First-principles data

| compound | symmetry | system | theory | remark | result |
|---|---|---|---|---|---|
| SbAsO3 | - | neutral arsenic antisite on the antimony site (As_Sb) in a sheet, 30 atoms/cell | HISS | doubtful | ionisation energy 7.14 eV |
| PtTe2 | C2/m | sheet, 1 layer | HSE06+D3(BJ) | doubtful: this k-mesh is coarse for a metal | ionisation energy 5.06 eV |
| RhCuAl2 | Cmme | - | HSE06 hybrid DFT | - | calculated energy band gap 0.00 eV |
| TaRh2 | Pnma | (001) surface, 16.5 Å film | HSE06 hybrid DFT | - | near-Fermi-level density of states (DOS, window half-width ≈ 0.2 eV) 0.382 states/eV per atom |